| formula | space group | functional | imaginary part of the interband dielectric function at 3 eV | imaginary part of the interband dielectric function at 5 eV |
|---|---|---|---|---|
| Zr2Rh3Zn2 | C2/m, monoclinic | r²SCAN | 15 | 12 |